DFT (LDA) predicts that the (10-11) surface of PtNi2Ge4 (R-3m) (9.8 Å film) (remark: doubtful: it includes the strain energy of another functional's geometry) has a surface formation energy of 1.2 J/m2.

SG4 predicts that a (100) slab of As3Ba2Ta (Cmcm) (slab thickness = 19.2 Å) (remark: doubtful: it includes the strain energy of another functional's geometry) has a surface formation energy of 0.6 J/m2.

PET-OMAD-S (machine-learned potential) gives a (100) slab of BaBiGePt2 (P21/m) (slab thickness = 19.1 Å) a surface formation energy of 0.6 J/m2.

hybrid DFT (HSE06) predicts that a (110) slab of Au3NiPd2Sn6 (C2/m) (slab thickness = 4.0 Å) (remark: doubtful: it includes the strain energy of another functional's geometry) has a surface formation energy of 0.8 J/m2.